transition-state theory with Eckart tunneling on CCSD(T)//ωB97X-D3(BJ) gives the oxidative addition Pt(CH3)2(CO)2(g) + CH4(g) → PtH(CH3)3(CO)2(g) (remark: the same calculation in ωB97M-V missed its lab check on rates; may be far slower at low pressure; its basis overbinds saddles with such heavy atoms, so the barrier is probably too low) a log10 rate constant (cm3 molecule-1 s-1, 100 °C, high-P limit) of -44.6, a log10 rate constant (cm3 molecule-1 s-1, 200 °C, high-P limit) of -37.9, a log10 rate constant (cm3 molecule-1 s-1, 300 °C, high-P limit) of -33.5 and a log10 rate constant (cm3 molecule-1 s-1, 400 °C, high-P limit) of -30.4.